First-principles data

r2SCAN+rVV10 predicts that a free-standing (111) film of 6 cation layers cut from monoclinic (P21/c) HfO2 (bare, doped with 2 La for Hf and 1 O vacancy per 49 Å² cell, dopants in the second cation layer) (remark: this method missed its lab check) has a segregation energy from the film's middle (negative if favorable) of -0.734 eV per La. one-shot HSE06 on r2SCAN+rVV10 orbitals and geometries predicts that a free-standing (110) film of 6 cation layers cut from rutile (P42/mnm) TiO2 (2×1 cell, bare, doped with 2 La for Ti and 1 O vacancy per 38 Å² cell, dopants in the outermost cation layer) (remark: the same calculation in r2SCAN+rVV10 missed its lab check) has a segregation energy from the film's middle (negative if favorable) of -0.215 eV per La.